compound  space group  case  theory  remark  result
Ag₂LaSi₂  I4/mmm, no. 139  geometry optimized at the r²SCAN level  LAK + Boltzmann transport with a constant mean free path  the same calculation in r2SCAN missed its lab check  ordinary Hall coefficient for B ∥ a and ωcτ ≪ 1 at 295 K (RH < 0 for electrons) 4.69 ×10⁻¹⁰ m³/C; ordinary weak-field Hall coefficient at 295 K with the field along the c axis (negative for electron-like carriers) 1.32 ×10⁻¹⁰ m³/C; direction-averaged ordinary low-field Hall coefficient RH at 295 K (negative for electrons) 3.57 ×10⁻¹⁰ m³/C
surface reaction H₂_ads + I_ads → HI_ads + H_ads on Cu(111)  -  -  optB88-vdW//rev-vdW-DF2  not checked against measurements  reaction energy E_rxn, non-interacting separate adsorbates 1.27 eV
ZrN  Fm-3m  -  DFT-r2SCAN  -  mean net Bader charge per Zr atom 1.96 e; mean net Bader charge per N atom -1.96 e
HfF4(100)  -  ligand transfer F* + AlCl(CH3)2 → CH3* + AlFCl(CH3), which hands CH3 to a top Hf atom (originally bonded to 6 F), 1.52 nm² cell  rev-vdW-DF2//r2SCAN+rVV10  r2SCAN+rVV10 missed its lab check on barriers; a higher saddle may lie on the way; a lower path may exist; the barrier may be largely the molecule's release from another site  forward activation barrier starting from the adsorbed reactant 1.17 eV; relative energy of the transition state, with the separated reactants as zero -0.28 eV; reverse barrier from the adsorbed products 0.87 eV; effective activation energy Ea,eff (largest uphill climb from any state to a later one, desorption included) 1.82 eV